- Mo2GaC MAX phase (P63/mmc), Mg substituting for Ga, 1 in 8: r2SCAN ΔE_sub 0.41 eV
- HgZn3SeTe3 (P3m1), Bi substituting for Te (next to 1 Hg and 3 Zn), 1 in 12: r2SCAN ΔE_sub 1.68 eV
- Ti₂MoSb (P4/mmm), Zr_Ti, 1 of 16 replaced: r2SCAN ΔE_sub 0.22 eV
- Sr₂GeS₄ (P2₁/m), Lu_Sr (site 2 of 2), 1 of 8 replaced: LDA (remark: doubtful: it includes the strain energy of another functional's geometry) ΔE_sub 1.58 eV
- Sc₂VO₅ (I-4), Sb_V (4-fold site), 1 of 5 replaced: r2SCAN (remark: doubtful) ΔE_sub 4.53 eV
- beta-CuCNS (P6₃mc), Ca_Cu, 1 of 8 replaced: r2SCAN+rVV10 ΔE_sub -0.74 eV
- ferroelectric LiNbO₃, Rh_Nb, 1 of 8 replaced: r2SCAN+rVV10 (remark: doubtful: it includes the strain energy of another functional's geometry) ΔE_sub 8.98 eV
- V2MoAu (P4/mmm), Zn substituting for Au, 1 in 8: r2SCAN ΔE_sub -0.01 eV
- CoAg₂Al₂ (I4mm), In_Al (12-fold site), 1 of 10 replaced: PET-OMat-S (machine-learned potential) ΔE_sub 0.50 eV
- MgIn₂GeN₄ (I-42m), Al_Mg, 1 of 5 replaced: HSE06 (remark: doubtful: it includes the strain energy of another functional's geometry) ΔE_sub 0.34 eV
- ScInAlN₃ (P2/m), Si_Al, 1 of 4 replaced: HSE06 (remark: doubtful: it includes the strain energy of another functional's geometry) ΔE_sub 2.36 eV
- La₆Ge₃I₅ (P-1), Cl_I (site 2 of 3), 1 of 10 replaced: HSE06 ΔE_sub -0.88 eV